Calculated properties

We ran r2SCAN+rVV10 on Tl$_3$BiSn$_2$Te$_6$ (space group C2/m) and found that its minimum Sn–Te interatomic distance is 3.06 angstrom, its minimum Bi–Te interatomic distance is 3.13 angstrom and its minimum Tl–Te interatomic distance is 3.31 angstrom.
We ran DFT-r2SCAN on CrRh$_5$ (space group Cmmm) and found that its minimum Cr–Rh interatomic distance is 2.66 angstrom and its shortest Rh–Rh distance is 2.66 angstrom.
We ran DFT-r2SCAN on dysprosium formate (space group R3m) and found that its minimum H–C interatomic distance is 1.09 angstrom, its minimum C–O interatomic distance is 1.25 angstrom and its minimum Dy–O interatomic distance is 2.35 angstrom.
When Ni$_2$Cu$_3$Zn$_2$ (space group P$\bar{1}$) is calculated with DFT-r2SCAN, the minimum Cu–Zn interatomic distance is 2.49 angstrom and the minimum Ni–Cu interatomic distance is 2.50 angstrom.
We ran r2SCAN+rVV10 on AlPb₂CsCl₈ (space group P-1, #2) and found that its minimum Al–Cl interatomic distance is 2.31 angstrom, its minimum Pb–Cl interatomic distance is 2.75 angstrom and its minimum Cs–Cl interatomic distance is 3.47 angstrom.
When ScRhPtSn (space group I-4m2) is calculated with DFT-r2SCAN, the minimum Rh–Sn interatomic distance is 2.84 angstrom, the minimum Sc–Pt interatomic distance is 2.84 angstrom and the minimum Sc–Rh interatomic distance is 2.84 angstrom.
We ran r2SCAN+rVV10 on C$_{21}$H$_{14}$BrClN$_2$ (space group P$\bar{1}$) and found that its minimum C–H interatomic distance is 1.08 angstrom, its minimum C–N interatomic distance is 1.34 angstrom, its shortest N–N distance is 1.35 angstrom, its shortest C–C distance is 1.38 angstrom, its minimum C–Cl interatomic distance is 1.74 angstrom and its minimum C–Br interatomic distance is 1.90 angstrom.
When RbIrTeO$_6$ (space group P312) is calculated with DFT-r2SCAN, the minimum Te–O interatomic distance is 1.95 angstrom, the minimum Ir–O interatomic distance is 1.96 angstrom and the minimum Rb–O interatomic distance is 2.90 angstrom.
We ran DFT-r2SCAN on Rh$_2$AuZn$_9$ (space group P4/mmm) and found that its minimum Rh–Zn interatomic distance is 2.63 angstrom, its shortest Zn–Zn distance is 2.64 angstrom and its minimum Au–Zn interatomic distance is 2.69 angstrom.
We ran DFT-r2SCAN on Ca5AgIn4 (space group P4/mmm) and found that its minimum Ca–Ag interatomic distance is 3.23 angstrom and its minimum Ca–In interatomic distance is 3.30 angstrom.
When KFeGaF$_6$ (space group C2/c) is calculated with r2SCAN+U, the minimum Ga–F interatomic distance is 1.89 angstrom, the minimum Fe–F interatomic distance is 2.07 angstrom and the minimum K–F interatomic distance is 2.66 angstrom.
We ran DFT-r2SCAN on Co10GeB3 (space group Fm-3m) and found that its minimum Co–B interatomic distance is 2.04 angstrom and its minimum Co–Ge interatomic distance is 2.33 angstrom.
We ran DFT-r2SCAN on PdPt5Sn2 (space group Pbam) and found that its minimum Pd–Sn interatomic distance is 2.83 angstrom, its minimum Pt–Sn interatomic distance is 2.83 angstrom and its shortest Pt–Pt distance is 2.84 angstrom.
We ran DFT-r2SCAN on SrCa4Zn5 (space group P4/mmm) and found that its minimum Ca–Zn interatomic distance is 3.14 angstrom and its minimum Sr–Zn interatomic distance is 3.35 angstrom.
When LiIn2S3Br (space group R-3m) is calculated with DFT-r2SCAN, the minimum Li–S interatomic distance is 2.46 angstrom, the minimum In–S interatomic distance is 2.58 angstrom and the minimum Li–Br interatomic distance is 2.60 angstrom.
We ran DFT-r2SCAN on GdTbO$_2$Se (space group P3m1) and found that its minimum Tb–O interatomic distance is 2.28 angstrom, its minimum Gd–O interatomic distance is 2.31 angstrom and its minimum Tb–Se interatomic distance is 2.98 angstrom.
When MgAg$_4$Ga$_2$ (space group Fddd) is calculated with DFT-r2SCAN, the minimum Ag–Ga interatomic distance is 2.67 angstrom and the minimum Mg–Ga interatomic distance is 2.98 angstrom.
When Sr$_2$Rh$_{12}$P$_7$ (space group P$\bar{3}$) is calculated with DFT-r2SCAN, the minimum Rh–P interatomic distance is 2.29 angstrom and the minimum Sr–P interatomic distance is 3.06 angstrom.
We ran DFT-r2SCAN on BaCu$_2$Al$_3$ (space group Cmcm) and found that its minimum Cu–Al interatomic distance is 2.51 angstrom and its minimum Ba–Al interatomic distance is 3.40 angstrom.
We ran DFT-r2SCAN on Y$_2$NiCu (space group Amm2) and found that its minimum Ni–Cu interatomic distance is 2.60 angstrom, its minimum Y–Cu interatomic distance is 2.83 angstrom and its minimum Y–Ni interatomic distance is 2.83 angstrom.
When Mg$_2$Rh$_5$PtB$_2$ (space group P4/mbm) is calculated with DFT-r2SCAN, the minimum Rh–B interatomic distance is 2.11 angstrom, the minimum Rh–Pt interatomic distance is 2.68 angstrom and the minimum Mg–B interatomic distance is 2.70 angstrom.
When BaAl$_2$Ge$_2$O$_8$ (space group C2/c) is calculated with DFT-r2SCAN, the minimum Ge–O interatomic distance is 1.73 angstrom, the minimum Al–O interatomic distance is 1.74 angstrom and the minimum Ba–O interatomic distance is 2.63 angstrom.
When CuCr4Se8 (space group F-43m) is calculated with DFT-r2SCAN, the minimum Cu–Se interatomic distance is 2.35 angstrom and the minimum Cr–Se interatomic distance is 2.48 angstrom.
When PdPtAu2 (space group R3m) is calculated with DFT-r2SCAN, the shortest Au–Au distance is 2.82 angstrom, the shortest Pd–Pd distance is 2.82 angstrom and the shortest Pt–Pt distance is 2.82 angstrom.
We ran r2SCAN+U on YUSi$_2$O$_8$ (space group I$\bar{4}$m2) and found that its minimum Si–O interatomic distance is 1.63 angstrom, its minimum U–O interatomic distance is 2.23 angstrom and its minimum Y–O interatomic distance is 2.27 angstrom.
When FrPdAtO$_6$ (space group P312) is calculated with DFT-r2SCAN, the minimum Pd–O interatomic distance is 1.99 angstrom, the minimum At–O interatomic distance is 2.03 angstrom and the minimum Fr–O interatomic distance is 3.10 angstrom.
We ran DFT-r2SCAN on Ca$_5$InSn$_4$ (space group P4/mmm) and found that its minimum Ca–Sn interatomic distance is 3.34 angstrom and its minimum Ca–In interatomic distance is 3.40 angstrom.
When AgV$_2$(P$_2$O$_7$)$_2$ (space group P$\bar{1}$) is calculated with r2SCAN+U, the minimum P–O interatomic distance is 1.50 angstrom, the minimum V–O interatomic distance is 1.85 angstrom and the minimum Ag–O interatomic distance is 2.30 angstrom.
We ran r2SCAN+rVV10 on Cd$_2$Sn$_2$Sb$_3$As (space group C2) and found that its minimum Sn–As interatomic distance is 2.64 angstrom, its minimum Cd–As interatomic distance is 2.65 angstrom and its minimum Cd–Sb interatomic distance is 2.80 angstrom.
When Na$_2$PbNiO$_4$ (space group P2/m) is calculated with r2SCAN+U, the minimum Ni–O interatomic distance is 2.12 angstrom, the minimum Pb–O interatomic distance is 2.13 angstrom and the minimum Na–O interatomic distance is 2.38 angstrom.
When In$_3$Te$_4$ (space group C2/m) is calculated with r2SCAN+rVV10, the minimum In–Te interatomic distance is 2.91 angstrom.
We ran r2SCAN+rVV10 on C10H14Cl2MnN2O2 (space group P-1) and found that its minimum H–O interatomic distance is 0.98 angstrom, its minimum H–C interatomic distance is 1.08 angstrom, its minimum N–C interatomic distance is 1.34 angstrom, its minimum H–Cl interatomic distance is 2.12 angstrom and its minimum Mn–O interatomic distance is 2.20 angstrom.